First-principles data

HfO₂ (Pca2₁, orthorhombic), Te substituting for Hf (TeHf) / the study of a defect in HSE06 (with r2SCAN's lattice and size correction) / depth of the defect donor level from the conduction band edge (HSE06 hybrid functional) 4.03 eV / HSE06 acceptor ionisation energy of the defect, measured from the top of the valence band 4.24 eV / deepest defect transition level measured from the nearer of the VBM and CBM (HSE06) 2.06 eV
Y16Bi15VO48 (P1) / DFT-r2SCAN / formation enthalpy -2.6 eV atom⁻¹
tetragonal spinel CuMn₂O₄, (001)-oriented surface / DFT-r2SCAN / surface energy per unit area 0.7 J/m2
SnS2 (Fd-3m), interstitial S / the study of a defect (r2SCAN, against HSE06's band edges) / defect formation enthalpy at mid-gap EF under the growth conditions most favourable to the defect 1.31 eV / interstitial E_f at EF = Eg/2 (elemental chemical potential) 1.31 eV
DyRhGe (Pnma, orthorhombic), (101)-oriented surface / RPBE / ΔE_ads(CO) at the RPBE level -1.75 eV
CaCo₂Si₃ (Cmcm, orthorhombic) / DFT-r2SCAN / calculated density 4.72 g/cm3 / energy relative to the most stable decomposition products 9 meV/atom / energy of cohesion 4.77 eV atom⁻¹ / density of states at the Fermi level 0.31 per eV per atom
InMo₃Te₃ (P6₃/m, hexagonal), (101̄0)-oriented surface / DFT-r2SCAN / r2SCAN-calculated oxygen adsorption energy ΔE_O 1.41 eV / r2SCAN-calculated carbon adsorption energy ΔE_C 3.64 eV / r2SCAN-calculated ΔΔE_ads(C − O) 2.236 eV
moganite (SiO₂) (C2/c, monoclinic) / DFT-r2SCAN / electronic part of the relative permittivity (εel) 2.38 / min ω_opt(Γ) 64 1/cm / ω_max(Γ) with LO–TO splitting 1254 1/cm [expt.: SiO2 (phase not stated): electronic permittivity = 2.3 (from n squared)]